Relaxed structures from a DFT study of the etch step *TaOF2 + *F → TaOF3(g) (the Ta is an adatom, and takes F from the terrace) on Ta(110) with 7.3 F per nm² on its terrace

They can include metastable forms and reference structures, such as a clean host or a free molecule. Learned potentials proposed many of the starting structures, and made any amorphous part.

A slab (F11OTa65), relaxed in r2SCAN+rVV10 with the first 32 atoms held:
77
Lattice="11.4097 0 0 -3.8032 10.7572 0 0 0 22.5" pbc="T T F"
Ta 0.951 1.345 6
Ta 3.803 1.345 6
Ta 6.656 1.345 6
Ta 9.508 1.345 6
Ta 0 4.034 6
Ta 2.852 4.034 6
Ta 5.705 4.034 6
Ta 8.557 4.034 6
Ta -0.951 6.723 6
Ta 1.902 6.723 6
Ta 4.754 6.723 6
Ta 7.606 6.723 6
Ta -1.902 9.412 6
Ta 0.951 9.412 6
Ta 3.803 9.412 6
Ta 6.656 9.412 6
Ta 0 0 8.329
Ta 2.852 0 8.329
Ta 5.705 0 8.329
Ta 8.557 0 8.329
Ta -0.951 2.689 8.329
Ta 1.902 2.689 8.329
Ta 4.754 2.689 8.329
Ta 7.606 2.689 8.329
Ta -1.902 5.379 8.329
Ta 0.951 5.379 8.329
Ta 3.803 5.379 8.329
Ta 6.656 5.379 8.329
Ta -2.852 8.068 8.329
Ta 0 8.068 8.329
Ta 2.852 8.068 8.329
Ta 5.705 8.068 8.329
Ta 6.664 9.449 10.539
Ta 2.866 4.035 10.602
Ta 8.569 4.042 10.582
Ta 0.011 4.053 10.633
Ta 4.732 6.683 10.62
Ta 0.931 9.411 10.588
Ta 3.786 9.414 10.585
Ta 3.8 1.347 10.671
Ta 6.639 1.344 10.698
Ta 0.947 1.364 10.72
Ta 9.489 1.354 10.698
Ta 5.727 4.043 10.653
Ta -0.957 6.742 10.704
Ta 1.898 6.728 10.671
Ta 7.604 6.718 10.674
Ta -1.921 9.41 10.651
Ta 5.8 8.182 12.711
Ta 4.831 2.749 12.933
Ta 2.076 2.78 12.949
Ta 7.79 2.771 12.9
Ta 3.704 5.363 12.936
Ta 9.362 5.354 12.924
Ta 0.154 8.161 12.907
Ta 1.745 10.633 12.934
Ta 4.589 10.723 12.943
Ta -0.848 2.733 12.963
Ta 0.894 5.335 12.952
Ta -2.845 8.105 12.991
Ta 3.003 8.086 12.96
Ta -1.073 10.706 12.956
Ta 7.412 10.699 12.957
Ta 6.603 5.369 13.11
F 6.332 3.493 14.318
F -0.593 4.482 14.339
F 5.152 1.241 14.422
F 0.61 6.833 14.429
F -2.535 9.837 14.356
F 8.089 1.341 14.456
F -0.432 1.39 14.501
F 2.41 1.418 14.468
F -2.167 6.794 14.491
O 3.402 6.743 14.585
Ta 5.143 7.287 15.089
F 6.405 5.795 15.281
F 5.354 8.614 16.393

A slab (F11OTa65), relaxed in r2SCAN+rVV10 with the first 32 atoms held:
77
Lattice="11.4097 0 0 -3.8032 10.7572 0 0 0 22.5" pbc="T T F"
Ta 0.951 1.345 6
Ta 3.803 1.345 6
Ta 6.656 1.345 6
Ta 9.508 1.345 6
Ta 0 4.034 6
Ta 2.852 4.034 6
Ta 5.705 4.034 6
Ta 8.557 4.034 6
Ta -0.951 6.723 6
Ta 1.902 6.723 6
Ta 4.754 6.723 6
Ta 7.606 6.723 6
Ta -1.902 9.412 6
Ta 0.951 9.412 6
Ta 3.803 9.412 6
Ta 6.656 9.412 6
Ta 0 0 8.329
Ta 2.852 0 8.329
Ta 5.705 0 8.329
Ta 8.557 0 8.329
Ta -0.951 2.689 8.329
Ta 1.902 2.689 8.329
Ta 4.754 2.689 8.329
Ta 7.606 2.689 8.329
Ta -1.902 5.379 8.329
Ta 0.951 5.379 8.329
Ta 3.803 5.379 8.329
Ta 6.656 5.379 8.329
Ta -2.852 8.068 8.329
Ta 0 8.068 8.329
Ta 2.852 8.068 8.329
Ta 5.705 8.068 8.329
Ta 2.869 4.026 10.598
Ta 5.733 4.031 10.646
Ta 8.575 4.03 10.601
Ta 1.87 6.709 10.631
Ta 4.755 6.702 10.599
Ta -1.92 9.414 10.638
Ta 0.921 9.403 10.573
Ta 3.797 9.411 10.6
Ta 6.677 9.433 10.55
Ta 6.651 1.327 10.712
Ta 9.498 1.347 10.707
Ta 0.952 1.375 10.713
Ta 3.808 1.356 10.674
Ta 0.018 4.062 10.656
Ta -0.959 6.741 10.705
Ta 7.616 6.694 10.696
Ta 5.887 8.12 12.706
Ta 2.966 8.064 12.835
Ta 7.814 2.709 12.925
Ta 9.397 5.323 12.937
Ta 3.744 5.369 12.892
Ta 0.139 8.152 12.927
Ta 1.71 10.628 12.896
Ta -1.064 10.725 12.944
Ta 7.449 10.696 12.939
Ta -0.848 2.725 12.976
Ta 4.861 2.733 12.961
Ta 2.082 2.807 12.951
Ta 0.916 5.399 13.008
Ta -2.813 8.08 12.991
Ta 4.68 10.646 12.998
Ta 6.594 5.335 13.151
O 4.369 8.662 14.241
F 6.362 3.43 14.338
F -2.508 9.817 14.349
F 5.14 1.202 14.423
F -0.55 4.427 14.362
F 8.039 1.26 14.489
F -0.412 1.364 14.503
F 2.406 1.424 14.456
F -2.233 6.744 14.502
F 0.474 6.851 14.495
Ta 4.775 6.873 14.984
F 6.413 5.769 15.267
F 3.944 6.665 16.659

A slab (F11OTa65), relaxed in r2SCAN+rVV10 with the first 32 atoms held:
77
Lattice="11.4097 0 0 -3.8032 10.7572 0 0 0 22.5" pbc="T T F"
Ta 0.951 1.345 6
Ta 3.803 1.345 6
Ta 6.656 1.345 6
Ta 9.508 1.345 6
Ta 0 4.034 6
Ta 2.852 4.034 6
Ta 5.705 4.034 6
Ta 8.557 4.034 6
Ta -0.951 6.723 6
Ta 1.902 6.723 6
Ta 4.754 6.723 6
Ta 7.606 6.723 6
Ta -1.902 9.412 6
Ta 0.951 9.412 6
Ta 3.803 9.412 6
Ta 6.656 9.412 6
Ta 0 0 8.329
Ta 2.852 0 8.329
Ta 5.705 0 8.329
Ta 8.557 0 8.329
Ta -0.951 2.689 8.329
Ta 1.902 2.689 8.329
Ta 4.754 2.689 8.329
Ta 7.606 2.689 8.329
Ta -1.902 5.379 8.329
Ta 0.951 5.379 8.329
Ta 3.803 5.379 8.329
Ta 6.656 5.379 8.329
Ta -2.852 8.068 8.329
Ta 0 8.068 8.329
Ta 2.852 8.068 8.329
Ta 5.705 8.068 8.329
Ta 0.005 4.004 10.619
Ta 2.837 4.006 10.599
Ta 8.555 4.024 10.648
Ta 5.717 4.06 10.607
Ta 4.79 6.799 10.557
Ta -1.89 9.366 10.606
Ta 6.667 9.413 10.617
Ta 0.962 1.295 10.651
Ta 3.827 1.333 10.723
Ta 9.525 1.343 10.657
Ta 6.675 1.379 10.652
Ta -0.968 6.681 10.661
Ta 1.875 6.742 10.681
Ta 7.618 6.703 10.668
Ta 0.966 9.414 10.718
Ta 3.802 9.448 10.66
Ta 3.836 5.54 12.666
Ta 5.739 0.171 12.934
Ta 1.889 2.645 12.942
Ta -0.916 2.699 12.922
Ta 9.493 5.312 12.936
Ta 5.722 8.104 12.896
Ta 8.532 8.063 12.943
Ta -0.917 10.527 12.927
Ta -3.746 10.687 12.914
Ta 7.561 2.737 12.954
Ta 4.739 2.912 12.987
Ta 0.947 5.238 12.985
Ta 6.612 5.393 12.966
Ta -0.037 7.96 12.993
Ta 2.877 8.171 13.011
Ta 4.826 10.73 12.962
F 1.541 0.871 14.252
F 10.155 0.999 14.309
F 7.067 7.034 14.332
F 7.338 1.01 14.364
F 9.095 3.514 14.362
F -1.587 6.951 14.374
F 4.41 9.049 14.403
F 4.322 0.119 14.456
F 1.387 8.206 14.521
O 3.402 2.797 14.553
Ta 2.983 4.596 14.988
F 1.181 5.492 15.123
F 3.764 5.398 16.507

A slab (F8Ta64), relaxed in r2SCAN+rVV10 with the first 32 atoms held:
72
Lattice="11.4097 0 0 -3.8032 10.7572 0 0 0 22.5" pbc="T T F"
Ta 0.951 1.345 6
Ta 3.803 1.345 6
Ta 6.656 1.345 6
Ta 9.508 1.345 6
Ta 0 4.034 6
Ta 2.852 4.034 6
Ta 5.705 4.034 6
Ta 8.557 4.034 6
Ta -0.951 6.723 6
Ta 1.902 6.723 6
Ta 4.754 6.723 6
Ta 7.606 6.723 6
Ta -1.902 9.412 6
Ta 0.951 9.412 6
Ta 3.803 9.412 6
Ta 6.656 9.412 6
Ta 0 0 8.329
Ta 2.852 0 8.329
Ta 5.705 0 8.329
Ta 8.557 0 8.329
Ta -0.951 2.689 8.329
Ta 1.902 2.689 8.329
Ta 4.754 2.689 8.329
Ta 7.606 2.689 8.329
Ta -1.902 5.379 8.329
Ta 0.951 5.379 8.329
Ta 3.803 5.379 8.329
Ta 6.656 5.379 8.329
Ta -2.852 8.068 8.329
Ta 0 8.068 8.329
Ta 2.852 8.068 8.329
Ta 5.705 8.068 8.329
Ta 0.011 4.031 10.625
Ta 2.853 4.037 10.619
Ta 5.696 4.038 10.616
Ta 1.894 6.731 10.644
Ta 4.761 6.733 10.636
Ta -1.872 9.396 10.624
Ta 0.976 9.39 10.635
Ta 6.684 9.418 10.626
Ta 0.969 1.318 10.659
Ta 3.816 1.32 10.669
Ta 6.658 1.338 10.673
Ta 9.519 1.342 10.662
Ta 8.547 4.031 10.656
Ta -0.956 6.719 10.663
Ta 7.613 6.715 10.675
Ta 3.819 9.413 10.664
Ta 0.97 5.326 12.836
Ta 3.755 5.389 12.825
Ta -0.926 2.7 12.909
Ta 1.865 2.711 12.883
Ta 4.718 2.761 12.9
Ta 7.516 2.764 12.925
Ta 9.531 5.302 12.932
Ta 6.542 5.389 12.921
Ta 0.048 8.049 12.941
Ta -2.828 8.083 12.932
Ta 5.766 8.11 12.874
Ta -3.712 10.701 12.927
Ta -0.881 10.655 12.926
Ta 1.925 10.712 12.917
Ta 4.817 10.736 12.944
Ta 2.893 8.08 12.958
F 1.601 1.03 14.272
F 7.229 0.956 14.299
F 10.143 0.984 14.301
F 4.385 1.076 14.261
F 9.077 3.49 14.348
F -1.491 6.989 14.32
F 7.134 6.993 14.295
F 4.399 8.994 14.353

A slab (F11OTa65), relaxed in r2SCAN+rVV10 with the first 32 atoms held:
77
Lattice="11.4097 0 0 -3.8032 10.7572 0 0 0 22.5" pbc="T T F"
Ta 0.951 1.345 6
Ta 3.803 1.345 6
Ta 6.656 1.345 6
Ta 9.508 1.345 6
Ta 0 4.034 6
Ta 2.852 4.034 6
Ta 5.705 4.034 6
Ta 8.557 4.034 6
Ta -0.951 6.723 6
Ta 1.902 6.723 6
Ta 4.754 6.723 6
Ta 7.606 6.723 6
Ta -1.902 9.412 6
Ta 0.951 9.412 6
Ta 3.803 9.412 6
Ta 6.656 9.412 6
Ta 0 0 8.329
Ta 2.852 0 8.329
Ta 5.705 0 8.329
Ta 8.557 0 8.329
Ta -0.951 2.689 8.329
Ta 1.902 2.689 8.329
Ta 4.754 2.689 8.329
Ta 7.606 2.689 8.329
Ta -1.902 5.379 8.329
Ta 0.951 5.379 8.329
Ta 3.803 5.379 8.329
Ta 6.656 5.379 8.329
Ta -2.852 8.068 8.329
Ta 0 8.068 8.329
Ta 2.852 8.068 8.329
Ta 5.705 8.068 8.329
Ta 2.81 4 10.574
Ta 5.681 4.02 10.648
Ta 8.531 4.004 10.623
Ta 4.772 6.734 10.616
Ta -1.841 9.424 10.603
Ta 0.994 9.41 10.625
Ta 3.851 9.42 10.631
Ta 6.728 9.428 10.599
Ta 0.966 1.338 10.661
Ta 3.823 1.334 10.666
Ta 6.668 1.328 10.668
Ta 9.509 1.318 10.673
Ta -0.037 4.014 10.659
Ta -0.946 6.708 10.704
Ta 1.878 6.727 10.669
Ta 7.627 6.7 10.71
Ta 3.669 5.351 12.769
Ta 5.917 8.044 12.798
Ta 1.914 2.735 12.919
Ta 7.628 2.685 12.947
Ta 9.349 5.261 12.907
Ta -2.657 8.144 12.917
Ta -3.689 10.708 12.944
Ta -0.888 10.736 12.937
Ta 1.938 10.734 12.92
Ta 4.691 2.736 12.961
Ta 10.374 2.675 12.95
Ta 0.845 5.338 12.977
Ta 6.489 5.302 13.013
Ta 0.091 8.111 12.981
Ta 2.875 8.164 12.988
Ta 4.837 10.637 12.982
O 4.581 8.638 14.221
F 7.25 0.945 14.295
F 10.16 0.896 14.349
F 1.549 1.048 14.291
F 4.43 1.003 14.32
F 0.476 3.532 14.343
F 6.206 3.424 14.39
F 8.941 6.678 14.406
F 0.161 6.655 14.488
F 6.308 6.562 14.909
Ta 4.285 6.703 15.028
F 2.56 7.648 15.22
F 4.022 5.51 16.443

A slab (F11OTa65), relaxed in r2SCAN+rVV10 with the first 32 atoms held:
77
Lattice="11.4097 0 0 -3.8032 10.7572 0 0 0 22.5" pbc="T T F"
Ta 0.951 1.345 6
Ta 3.803 1.345 6
Ta 6.656 1.345 6
Ta 9.508 1.345 6
Ta 0 4.034 6
Ta 2.852 4.034 6
Ta 5.705 4.034 6
Ta 8.557 4.034 6
Ta -0.951 6.723 6
Ta 1.902 6.723 6
Ta 4.754 6.723 6
Ta 7.606 6.723 6
Ta -1.902 9.412 6
Ta 0.951 9.412 6
Ta 3.803 9.412 6
Ta 6.656 9.412 6
Ta 0 0 8.329
Ta 2.852 0 8.329
Ta 5.705 0 8.329
Ta 8.557 0 8.329
Ta -0.951 2.689 8.329
Ta 1.902 2.689 8.329
Ta 4.754 2.689 8.329
Ta 7.606 2.689 8.329
Ta -1.902 5.379 8.329
Ta 0.951 5.379 8.329
Ta 3.803 5.379 8.329
Ta 6.656 5.379 8.329
Ta -2.852 8.068 8.329
Ta 0 8.068 8.329
Ta 2.852 8.068 8.329
Ta 5.705 8.068 8.329
Ta 9.525 1.34 10.615
Ta 2.824 3.984 10.568
Ta 5.686 4.011 10.645
Ta 8.535 4.016 10.602
Ta 1.882 6.703 10.619
Ta -1.866 9.422 10.642
Ta 0.988 9.406 10.606
Ta 6.7 9.422 10.628
Ta 0.964 1.336 10.661
Ta 3.824 1.335 10.653
Ta 6.673 1.326 10.67
Ta -0.018 4.029 10.669
Ta -0.949 6.715 10.714
Ta 7.614 6.721 10.717
Ta 4.794 6.75 10.656
Ta 3.851 9.418 10.663
Ta 3.671 5.285 12.759
Ta 0.002 0.013 12.936
Ta 8.651 0.049 12.91
Ta 1.932 2.71 12.935
Ta 7.686 2.678 12.935
Ta 10.434 2.685 12.916
Ta 9.345 5.273 12.877
Ta 2.952 8.024 12.898
Ta 0.168 8.095 12.946
Ta 1.931 10.673 12.913
Ta -0.887 10.754 12.949
Ta 4.708 2.699 12.963
Ta 6.497 5.323 12.998
Ta 0.932 5.368 12.984
Ta -2.77 8.166 12.959
Ta 5.831 8.18 12.989
F 4.466 0.945 14.34
F 7.181 0.85 14.281
F 1.491 0.97 14.311
F 6.257 3.437 14.34
F 0.457 3.544 14.325
F -1.233 9.058 14.337
F 8.89 6.64 14.386
F 0.139 6.622 14.465
O 4.294 8.244 14.477
F 6.262 6.654 14.735
Ta 4.197 6.402 15.201
F 2.623 6.61 16.175
F 4.96 5.097 16.32

A slab (F11OTa65), relaxed in r2SCAN+rVV10 with the first 32 atoms held:
77
Lattice="11.4097 0 0 -3.8032 10.7572 0 0 0 22.5" pbc="T T F"
Ta 0.951 1.345 6
Ta 3.803 1.345 6
Ta 6.656 1.345 6
Ta 9.508 1.345 6
Ta 0 4.034 6
Ta 2.852 4.034 6
Ta 5.705 4.034 6
Ta 8.557 4.034 6
Ta -0.951 6.723 6
Ta 1.902 6.723 6
Ta 4.754 6.723 6
Ta 7.606 6.723 6
Ta -1.902 9.412 6
Ta 0.951 9.412 6
Ta 3.803 9.412 6
Ta 6.656 9.412 6
Ta 0 0 8.329
Ta 2.852 0 8.329
Ta 5.705 0 8.329
Ta 8.557 0 8.329
Ta -0.951 2.689 8.329
Ta 1.902 2.689 8.329
Ta 4.754 2.689 8.329
Ta 7.606 2.689 8.329
Ta -1.902 5.379 8.329
Ta 0.951 5.379 8.329
Ta 3.803 5.379 8.329
Ta 6.656 5.379 8.329
Ta -2.852 8.068 8.329
Ta 0 8.068 8.329
Ta 2.852 8.068 8.329
Ta 5.705 8.068 8.329
Ta 3.822 1.322 10.621
Ta 2.862 4.005 10.633
Ta 8.555 4.022 10.637
Ta 1.917 6.703 10.632
Ta 4.768 6.7 10.613
Ta 0.978 9.393 10.624
Ta 3.821 9.419 10.617
Ta 6.708 9.422 10.579
Ta 0.968 1.319 10.653
Ta 9.506 1.341 10.669
Ta 6.66 1.35 10.673
Ta 0.007 4.008 10.663
Ta 5.701 4.037 10.713
Ta -0.92 6.7 10.677
Ta 7.63 6.71 10.671
Ta -1.857 9.397 10.652
Ta 5.854 8.108 12.779
Ta 1.976 2.59 12.93
Ta 4.709 2.632 12.911
Ta 1.02 5.278 12.896
Ta 9.496 5.316 12.918
Ta 0.142 8.023 12.934
Ta -2.823 8.098 12.948
Ta 2.959 8.077 12.891
Ta -0.851 10.689 12.934
Ta 1.898 10.746 12.903
Ta 7.617 10.711 12.916
Ta 7.629 2.734 12.95
Ta 10.401 2.693 12.951
Ta 3.76 5.383 12.952
Ta 4.799 10.703 12.972
Ta 6.672 5.456 13.129
F -0.334 6.251 14.248
O 4.394 8.895 14.202
F 1.467 0.87 14.277
F 7.186 0.939 14.289
F 0.563 3.54 14.305
F -1.277 8.966 14.316
F 10.163 0.949 14.358
F 6.102 3.337 14.358
F 8.548 6.512 14.383
F 3.935 5.312 15.1
Ta 4.821 7.135 15.116
F 6.296 5.788 15.271
F 5.123 8.127 16.691
